Formula	Case	Method	Remark	Binding energy (positive if bound) relative to a free SH radical (charge 0 before and after) [eV]	Binding energy (positive if bound) relative to a free SH radical (Fermi level at the VBM of Si) [eV]	Binding energy (positive if bound) relative to a free SH radical (Fermi level at mid-gap of Si) [eV]	Binding energy (positive if bound) relative to a free SH radical (Fermi level at the CBM of Si) [eV]
SH added to a Si dangling bond backed by two N and one O, near the interface between Si2N2O and the (001) face of Si	z = 3.4 Å into amorphous Si2N2O, with z = 0 at interface 2	r2SCAN meta-GGA	one site in one model; the site was built around H, so may be tight; a lower structure may be missing; its depth differs with its charge; not checked against measurements	1.45	0.10	0.47	0.85